monoclinic Zn₃Ta₂O₈ (C2/c, No. 15), neutral Zn vacancy, Wyckoff position 4e at (0, 0.24, 0.25), Zn-rich limit; r²SCAN; formation energy 6.67 eV
HfFeSi (Pnma), neutral Hf vacancy, Hf-rich; r²SCAN; formation energy 4.09 eV
tetragonal Ta₅Si₃, neutral Si vacancy, Si-rich environment, lattice site 8h, frac. coords 0.37 0.87 0; r²SCAN; formation energy 2.30 eV
orthorhombic YCoGe (Pnma, No. 62), neutral Ge vacancy, under germanium-rich conditions; r²SCAN; formation energy 3.58 eV